First-principles data

1. the reaction Ir(hfac)(CO)2* + O* → Ir(CO)2* + CF3C(O)2CHC(CF3)O* on Ir(211) precovered with 5.5 O per nm², 1.82 nm² cell, hfac: hexafluoroacetylacetonate: rev-vdW-DF2 (remark: this method missed its lab check on clean surfaces' barriers; the layer rearranges into a higher form than its reference, and a lower one may exist; the barrier may be too high, as the path starts above the reactants' lowest state; the search may have missed a lower arrangement of the layer; the barrier may be too low, as DFT didn't follow the whole path; DFT didn't follow the whole path) E_a relative to separately adsorbed reactants 1.27 eV